DFT results

| formula | symmetry | system | theory | remark | result |
|---|---|---|---|---|---|
| a-InGaZnO (In:Ga:Zn = 5:1:3) | - | In atom (bonded to 5 O; 3.46 Å from the defect) at an O vacancy holding one H (charge +1; as H on metal; the missing O was bonded to 3 In and 1 Zn; nearest metals Zn at 1.8 Å, In at 2.2 Å, In at 2.3 Å, In at 2.5 Å and In at 3.6 Å) | r2SCAN | not checked against measurements; a learned potential made the glass; without the cell's charged background, about 0.2 eV higher per unit of positive charge; with the core hole its sign may differ | initial-state ΔBE(In 1s) vs. the In mean in the defect-free film -0.38 eV; initial-state In 1s core-level binding energy shift relative to the same atom in the defect-free structure -0.05 eV |
| triclinic HfZrO₄ | P1̄, no. 2 | tantalum substituting for hafnium, alloy with an ordered atomic arrangement | HSE06 | this method missed its lab check on levels | zero-phonon line for hole capture in charge state 0 4.60 eV; reorganisation energy λ for hole capture by a centre of charge 0 0.86 eV; mean phonon energy of the q → q + 1 hole-capture transition with q = 0 81 meV; Huang–Rhys factor (lower bound) for hole capture in the 0 charge state 10.7; classical barrier for nonradiative hole capture in charge state 0 4.04 eV; vertical emission energy for radiative hole capture by the 0 state 3.73 eV |
| AlMe3 adsorbed on fluorinated MgO(111), with 13.1 bridging F per nm² | - | adsorbed without dissociation, 1.09/nm² | RPBE-D3//r2SCAN+rVV10 | not checked against measurements; counts from the monomer, though the vapour can be largely dimers | adsorption energy E_ads (negative = exothermic) -0.52 eV |
| orthorhombic (Pca2_1) Hf₀.₅Zr₀.₅O₂(001) ferroelectric capacitor with Pt(110) electrodes at zero bias | - | 8 cation layers thick, ordered alloy, fcc Pt strained to match the film, abrupt interfaces, single domain, polarization relative to cubic fluorite | r2SCAN+rVV10 | not checked against measurements; the electrode is strained by up to 5.7%; an electrode reconstructed | polarisation perpendicular to the film for its central atomic structure at E = 0, relative to Fm-3m fluorite 62.3 μC/cm²; D at the film center 63.6 μC/cm²; out-of-plane strain εzz in the middle of the film (vs. bulk at the same in-plane lattice constants) -0.4 % |
| amorphous Si₃N₄ with 4.3 NH₂ and 4.3 NH per 100 Å² of surface | - | reaction [C5H7O2]* + RuCpEt(CO)2 → [C5H7O2]Ru(C5H5)Et(CO)* + CO (RuCpEt(CO)2 = dicarbonyl(cyclopentadienyl)(ethyl)ruthenium) at a full inhibitor layer of acetylacetone (enol) (bound by Hacac + NH2* → C5H7O2* + NH3; 3.4 per nm²), less one molecule per cell,, 1.16 nm² slab cell, gas phase at 10 Pa | transition-state theory on rev-vdW-DF2//r2SCAN+rVV10 | not checked against measurements; an unconfirmed saddle; its edge-sharing tetrahedra may be unusually reactive; one patch of a glass that a learned potential made; the slab has a lower form; with estimated vibrations | lg(k/s⁻¹) for the reaction starting from the adsorbed state, 250 °C -11.1 |
| Lu-doped, O-deficient tetragonal HfO₂ (P42/nmc) with Lu on 12.5% of cation sites and compensating vacancies on 3.12% of O sites | - | cell and ions relaxed to zero stress, single Hf₂₈Lu₄O₆₂ SQS cell | HSE06 | not checked against measurements; the tetragonal cell is distorted, and is tetragonal only on average | calculated band-gap energy (counting any defect levels) 5.95 eV |
| SiHOCH(CH2N(CH3)2)(CH3) adsorbed on Ni/Si-terminated NiSi(010) (axes b < a < c) | - | - | r2SCAN+rVV10//rev-vdW-DF2 | the same calculation in rev-vdW-DF2 missed its lab check | formation energy referenced to gas-phase CH₄, NH₃, H₂O, SiH₄ and H₂ 2.11 eV |
| Sb in place of one Al atom in the top plane of the Al/Ni-terminated NiAl(110) surface | - | - | BEEF-vdW on rescaled rev-vdW-DF2 geometries | the same calculation in rev-vdW-DF2 missed its lab check on pure metals | Sb-on-Al defect formation energy E_f (chemical potentials: gas-phase SbH₃ − 3/2 H₂ for Sb, elemental solid for Al) -1.35 eV; energy change on moving the impurity to this site from an equivalent site 4.2 Å below the surface -2.11 eV |
| gaseous HfMe4 | - | name: tetramethylhafnium | ωB97M-V//ωB97X-D3(BJ) | - | proportion of C 2p character in the vertically ionised molecular orbital 71 %; proportion of Hf 5d character in the vertically ionised molecular orbital 18 %; proportion of H 1s character in the vertically ionised molecular orbital 4 %; √⟨r²⟩ of the orbital emptied upon vertical ionization 1.9 Å |
| clean Mo(110) | - | C atom (in C5H4; bonded to H and 2 C, and to 2 Mo of the surface; one of 2 alike) of the adsorbed product of the step C5H5* → C5H4* + H* (earlier: Cp is adsorbed alone), surface concentration Γ = 0.89 nm⁻² | r2SCAN on r2SCAN+rVV10 geometries | the product may have lower forms | Bader atomic charge q(C) in the electronic ground state -0.32 e; final-state partial charge on C from Bader analysis, including the charge of the core hole -1.28 e; adsorbate Bader electron gain in the core-hole state (overstates charge transfer) 0.78 |
| HfO₂ in the antipolar Pbca structure with a cation-site Zr doping level of 75% | - | cell and ions relaxed to zero stress, single Zr₂₄Hf₈O₆₄ SQS cell | r2SCAN+rVV10 | - | average effective coordination number of Zr 6.8; average bond length of Zr 2.149 Å; average effective coordination number of Hf 6.9; average bond length of Hf 2.137 Å; average effective coordination number of O 3.5; average bond length of O 2.144 Å |
| α-cristobalite SiO2(101) with 4.9 single silanols per nm² | - | etch step (*O)3Si(CH3) + O(g) → (*O)3Si(CH2•) + OH(g) (O• taking H), 1.63 nm² cell | RPBE//r2SCAN+rVV10 | not checked against measurements; its electronic state is in doubt | reaction energy from the separated reactants to the adsorbed products, before desorption -0.37 eV; desorption energy (E_des) of the gas-phase product 0.23 eV |